DFT results

Within r2SCAN+rVV10, a surface Ru atom (bonded to 9 Ru, and to C of the adsorbate; level with the adsorbate-free surface's top heavy atom; one of 2 alike) beside intact adsorbed C2H2 on bare Ru(0001) surface (at a coverage of 0.99/nm²) is found to have a shortest Ru–Ru bond length of 2.60 Å, a longest Ru–Ru bond length of 2.74 Å and a Ru(surface)-C(adsorbate) bond distance of 2.17 Å.